ordered Ga0.5Al0.5Sb (P-4m2), Ba substitutional on Ga, an ordered alloy by DD-RSH-CAM (remark: a further charge may be stable; this method missed its lab check) → highest stable charge q 0.00 e, lowest stable defect charge state -1 e
bare, unpassivated (100) TiN, surface Ti atom (bonded to 5 N and H; 0.1 Å below the adsorbate-free surface's top heavy atom) beside the adsorbed product of the step Si2H6 → SiH3* + SiH3*, coverage 0.86 per nm² by PBEsol ΔSCF on r²SCAN+rVV10 geometries (remark: its lab check passed, but had no case like this; its calibration, in a metal, may not carry over; the product may have lower forms) → EB(Ti 2p3/2) (EF = 0, calibrated to one experimental line) 454.70 eV
LaCl3(s) (P63/m), etch reaction LaCl3(s) + 2 HI(g) → LaClI2(g) + 2 HCl(g) by HSE06-D3(BJ)//r²SCAN+rVV10 (remark: only r2SCAN+rVV10 has a lab check's verdict) → total reaction energy per atom removed 3.62 eV
surface step SiH4* + F* → SiH3* + HF* on the Si-terminated NbSi2(10-12) surface carrying 16.3 preadsorbed F per nm², 1.53 nm² cell by RPBE//rev-vdW-DF2 (remark: not checked against measurements; the surface itself rearranges; it may split as it lands; the layer rearranges into a higher form than its reference, and a lower one may exist; the layer has a lower arrangement that the search missed; may include a further rebuilding of the surface) → energy change of the surface reaction, each species adsorbed on its own 1.54 eV
hexagonal La2O3(0001) with 5.8 HBr nm⁻² adsorbed on the initially clean surface, 1.20 nm² cell by rev-vdW-DF2//r²SCAN+rVV10 (remark: a rebuilt layer, which a real surface needn't reach) → vacuum potential energy step change from the unmodified surface, relative to the deep-slab potential 1.44 eV
an O vacancy in amorphous In-W oxide (In:W = 5:1), Fermi level at the conduction band minimum, against ½O2 by DD-PBE0 (remark: a learned potential made the glass; not checked against measurements; single trapped electrons weren't searched, and may be lower in hybrids; at some sites another trap is over 1 eV lower) → formation energy standard deviation among defect sites, charge 0 0.80 eV
α-cristobalite SiO2(101) with 4.9 single silanols per nm², band of the Si-O stretch of OH bonded to Hf and Si (one mode per cell) at the reacting site after the step O-HfCl3* + tBuOH → O-HfCl2(OtBu)* + HCl (earlier: HfCl4 binds at O-H and loses Cl as HCl), 1.6 nm² cell by r²SCAN+rVV10 (remark: not checked against measurements; the product may have lower forms) → IR intensity per cell with the field normal to the surface 47 km/mol
intermediate in the aqueous oxidation of the Si-P bond of SiH2(OH)-PH2 (a cluster model of phosphorus-doped silicon) by H2O2 with F⁻, 3 further explicit waters, etchant at 1 mol/L, its parts already together, multistep oxidation; at this point: adduct by B3LYP-D4/C-PCM → Si–P distance to the leaving group 2.288 angstrom
OH⁻-induced splitting of In(OH)2(H2O)-PH2 (InP model cluster) at its In–P bond under aqueous conditions, 3 further explicit waters, etchant at 1 mol/L, hydrolysis by LC-ωPBE-D3(BJ)/SMD//B3LYP-D4 (remark: this method missed its lab check; includes the metal's uptake of water; the metal may hold too few waters) → first transition-state Gibbs energy relative to separated reactants for In–P bond breaking at 25 °C 75.4 kJ mol⁻¹, ΔG(INT) vs. separated reactants, bond cleaved and no new non-water ligand on the metal, 25 °C 60.2 kJ mol⁻¹
step Al(CH3CH(CH2)CH3)3* ⟶ Al(CH3CH(CH2)CH3)2* + CH3CH(CH2)CH3* over Al/Sc-terminated Al3Sc(111) bearing 6.9 × 10¹⁴ Cl atoms cm⁻², 2.03 nm² cell by harmonic transition-state theory on rev-vdW-DF2 (remark: this method missed its lab check on clean surfaces' barriers; the layer rearranges into a higher form than its reference, and a lower one may exist; may be too fast, as any rise to the separated fragments isn't counted) → log10 kf(200 °C) in s⁻¹ 3.9, log10 kf(300 °C) in s⁻¹ 5.4, log10 kf(400 °C) in s⁻¹ 6.5
TiSi (Pnma), Co substitutional on Ti by RPBE on r²SCAN geometries → magnetic moment on the Co atom 0.16 μ_B
AlN, complex formed by a Ge substitutional on Al and a Mg substitutional on Al, charge +1, spin 1/2, about Cs symmetry, nucleus: Ge with 4 N at 1.85 to 1.88 Å, part of the defect, 4.95 Å from the atom with the most spin by DFT-HSE06 (remark: the isotropic part lacks core polarization) → isotropic ⁷³Ge hyperfine constant 0.38 MHz, ⁷³Ge axial hyperfine parameter b (defined by A∥ = a + 2b) -0.12 MHz
N vacancy in the near-interface region of Si3N4 on polar-face GaN, 3.4 Å into the amorphous Si3N4 from interface 1, the Ga face, (0001), of GaN against Si3N4 by TASK (remark: one site in one model; shallow levels aren't counted) → lowest-energy charge state with the Fermi level at the GaN valence band edge 1 e, stable charge state at the CBM of GaN -1 e
Cu(110) (clean surface), ordered monolayer of the phosphonic acid C8H19O3P (R-PO(OH)2 → RPO3H* + ½ H2, R = octyl), 3.72 molecules per nm², 1 per cell by rev-vdW-DF2 (remark: this kind of calculation missed its lab check; such changes were mostly too negative; a thicker slab binds a little more weakly) → work function difference (coated minus uncoated) -0.67 eV
reaction of HCl with Ga(OH)2(H2O)–AsH2 (model compound for GaAs) that cleaves the Ga–As linkage in aqueous solution, 3 further explicit waters, etchant at 1 mol/L, its parts already together, a path on which the metal first binds the new group by PBE0-D3(BJ)/SMD//B3LYP-D4 (remark: this method missed its lab check; includes the metal's uptake of water; the metal may hold too few waters) → ΔGRC relative to isolated reactants (T = 25 °C) -31.1 kJ mol⁻¹, Gibbs free energy of the first transition state (Ga-Cl bond formation) relative to the separated reactants at 25 °C -9.9 kJ mol⁻¹, relative free energy ΔG of IM1 at 25 °C (bond still intact, new ligand other than water at the metal centre, separated reactants taken as zero) -59.4 kJ mol⁻¹, relative free energy of the second transition structure (H transfer) at 25 °C, with the sum of the isolated reactants set to zero 12.3 kJ mol⁻¹, Gibbs free energy change at 25 °C from the separated reactants to the second intermediate, with the bond intact and a new non-water ligand on the metal center -14.0 kJ mol⁻¹, G(product complex) − G(separated reactants) at 25 °C -34.5 kJ mol⁻¹
P on Ru's site in amorphous Ru72B28, mean over sites by RPBE on r²SCAN geometries (remark: not checked against measurements; a learned potential made the glass) → site-substitution energy against elemental bulk P and Ru -0.33 eV